Crystal; Symmetry; System; Functional; Remark; Result
zinc-blende InP; -; Cd-P pair (Cd_In–P_In), charge +1, Cs symmetry, local vibrational mode: the 4th highest of 9 found about its light atoms, mostly of atoms other than the defect's P, in a phonon gap; r2SCAN; further local modes may be missing; "max. E_kin(atom)/E_kin(mode) among the 3 P atoms at 2.27 Å from the defect P 0.34; weight in the mode's kinetic energy distribution (KED) of a single P at 2.27 Å from the defect P, 2nd highest of 3 such atoms 0.33; modal kinetic energy fraction (one P at 2.23 Å from the defect P) 0.18; mode kinetic energy fraction on the 3rd largest contributor of the 3 P neighbours 2.27 Å from the defect's P 0.05"
the reaction O2* → 2 O* on Ir(111) precovered with 1.9 (Cp) per nm²; -; 1.61 nm² cell; harmonic transition-state theory on optB88-vdW//rev-vdW-DF2; "the same calculation in rev-vdW-DF2 missed its lab check on clean surfaces' barriers; the layer has a lower arrangement that the search missed; any barrier to entering the layer is left out"; log10(reaction probability per collision from the gas) at 300 °C, site blocking by the layer ignored 0.0
cubic Ge; Fd-3m; interstitial Na at the full screw dislocation core, Burgers vector 1/2⟨110⟩, line along ⟨110⟩, core structure: glide set, reconstructed with a double period, one defect per 16.1 Å of line; HSE06 on r²SCAN geometries; "the same calculation in r2SCAN missed its lab check in Si; the clean core has a lower form, which was corrected for; an electronic state is unsure"; "dislocation binding energy for a Fermi level 0.17 eV above the valence band maximum, positive if attractive 1.10 eV; dislocation binding energy for a Fermi level 0.42 eV above the valence band maximum, positive if attractive 1.10 eV"
Si3H8* → SiH3SiH2* + SiH3* step on Si-terminated NbSi2(10-12) already holding 3.9 N(CH3)2* per nm²; -; cell cross-section 1.53 nm^2; optB88-vdW//rev-vdW-DF2; "not checked against measurements; an adsorbed state may be short-lived; it may split as it lands; the surface itself rearranges; the layer rearranges into a higher form than its reference, and a lower one may exist"; Δ_rE for separately adsorbed species -0.58 eV
wurtzite GaN; P63mc; Os on the Ga site, charge +2, spin 1/2, about Cs symmetry, nucleus: Os with 4 N at 1.88 to 1.96 Å, part of the defect and with the most spin; HSE06; -; "spin-up minus spin-down electron count in the atom's Voronoi cell 0.628 electrons; s-projected spin magnetization within the atom's PAW sphere 0.040 electrons; p-orbital spin population in the atom's PAW sphere 0.002 electrons; d-projected spin magnetization within the atom's PAW sphere 0.628 electrons; atomic f spin population ρ_f (PAW sphere) -0.005 electrons"
gas-phase dissociation LaCl3(PMe3) → LaCl2(PMe3) + Cl; -; -; B2GP-PLYP-D3(BJ)//ωB97X-D3(BJ); not checked against measurements; ΔE_diss(0 K) 5.68 eV
gaseous Ni(CO)2(OH2); -; name: aquadicarbonylnickel; binary-encounter-Bethe (BEB) theory on Hartree-Fock orbitals with an ωB97M-V threshold; "not checked against measurements; its ionization threshold is unsure"; "Maxwellian EII rate coefficient at kT_e = 2 eV 3.9e-16 m³/s; Maxwellian EII rate coefficient at kT_e = 3 eV 2.2e-15 m³/s"
non-crystalline In–Ga–Zn oxide with [In]:[Ga]:[Zn] = 1:3:6; -; "Zn atom (bonded to 4 O; 3.60 Å from the defect) at interstitial H (charge -1; as a hydroxyl; nearest metals Zn at 2.3 Å, Zn at 2.5 Å, Ga at 2.6 Å, Ga at 2.6 Å and Zn at 2.7 Å)"; r2SCAN; "not checked against measurements; a learned potential made the glass; it may ionize in a larger cell; metals trap two of the electrons, and in HSE06 such forms are almost never as stable as charge +1; without the cell's charged background, about 0.2 eV higher per unit of positive charge; with the core hole its sign may differ"; "ΔE_B(Zn 1s, initial state) with respect to the pristine-film Zn average 0.21 eV; initial-state chemical shift of the Zn 1s XPS binding energy from the same atom's defect-free value -0.23 eV"